Calculated properties

r2SCAN+rVV10 run on monoclinic Sn6AsTe3Se2 in #12 finished: Se 4p partial density of states at the Fermi level per eV per Se atom = 0.24
r2SCAN+rVV10 run on hexagonal AuRb3Po in #176 finished: Au 5d partial density of states at the Fermi level per eV per Au atom = 0.014, Po 6p partial density of states at the Fermi level per eV per Po atom = 0.13
r²SCAN run on monoclinic Pt3SrSb2 in #12 finished: Sr 4d partial density of states at the Fermi level per eV per Sr atom = 0.31, Pt 5d partial density of states at the Fermi level per eV per Pt atom = 0.38, Sb 5s partial density of states at the Fermi level per eV per Sb atom = 0.047, Sb 5p partial density of states at the Fermi level per eV per Sb atom = 0.44
r²SCAN run on LaMnAgSi2 in I-4m2 finished: La 5d partial density of states at the Fermi level per eV per La atom = 0.53, La 4f partial density of states at the Fermi level per eV per La atom = 0.083, Mn 3d partial density of states at the Fermi level per eV per Mn atom = 0.58, Ag 4d partial density of states at the Fermi level per eV per Ag atom = 0.078, Si 3p partial density of states at the Fermi level per eV per Si atom = 0.22
r²SCAN run on tetragonal CuAg2SiSe4 in #82 finished: Ag 4d partial density of states at the Fermi level per eV per Ag atom = 0.51, Cu 3d partial density of states at the Fermi level per eV per Cu atom = 1.40, Si 3p partial density of states at the Fermi level per eV per Si atom = 0.051, Se 4p partial density of states at the Fermi level per eV per Se atom = 1.26
r²SCAN run on cubic IrCoHf2 in #225 finished: Hf 5d partial density of states at the Fermi level per eV per Hf atom = 0.28, Co 3d partial density of states at the Fermi level per eV per Co atom = 0.11, Ir 5d partial density of states at the Fermi level per eV per Ir atom = 0.15
r²SCAN run on hexagonal In2Pt4YCa in #187 finished: Ca 3d partial density of states at the Fermi level per eV per Ca atom = 0.24, Y 4d partial density of states at the Fermi level per eV per Y atom = 0.43, Pt 5d partial density of states at the Fermi level per eV per Pt atom = 0.18, In 5s partial density of states at the Fermi level per eV per In atom = 0.066, In 5p partial density of states at the Fermi level per eV per In atom = 0.45
r²SCAN run on Mg3Rh2Pt in P-3m1 finished: Rh 4d partial density of states at the Fermi level per eV per Rh atom = 0.58, Pt 5d partial density of states at the Fermi level per eV per Pt atom = 0.19